First-principles data

At the r2SCAN+rVV10 level, a B atom (in BCl2; bonded to 2 Cl, and to 2 O of the surface) of the adsorbed product of the step O-H* + BCl3 → O-BCl2* + HCl on OH-terminated m-ZrO2(-111) (4.5 bridging OH nm⁻²) (surface concentration Γ = 0.75 nm⁻²) (remark: the product may have lower forms) shows a minimum B–Cl bond length of 1.93 Å, a longest B–Cl bond length of 2.04 Å, a length of the shortest bond from boron to surface oxygen of 1.36 Å, a max. B-O bond length (adsorbate-substrate) of 1.44 Å and a height above the topmost non-hydrogen atom of the adsorbate-free surface of 0.3 Å.